- CaCuZn11 (C2/m): DFT-r2SCAN field gradient Vzz (Ca) -0.50 ×10²¹ V/m², field gradient's asymmetry (Ca) 0.71, quadrupole coupling size (Ca) 0.491 MHz, highest NQR line (Ca) 0.100 MHz, field gradient Vzz (Cu) -0.44 ×10²¹ V/m², field gradient's asymmetry (Cu) 0.49
- In5SnSb3Te (P1): GW (G0W0@HSE06) computed band gap 0.29 eV
- ErBi<sub>2</sub>O<sub>4</sub>Br (#123): DFT-r2SCAN bulk over shear modulus 1.77, longitudinal sound speed 3.91 km/s, transverse sound speed 2.22 km/s, mean sound speed 2.47 km/s, Debye temperature 285 K, minimum lattice thermal conductivity 0.70 W/(m K)
- Ca<sub>2</sub>Au<sub>2</sub>Al (#15): DFT-r2SCAN unscreened plasma energy of free electrons 4.35 eV, least unscreened plasma energy over polarisations 3.39 eV, lowest plasmon 8.86 eV, plasmonic quality −ε1/ε2 at 633 nm 1.1, sunlight absorbed by an opaque piece 28 %, daylight through a 10 nm film 39 %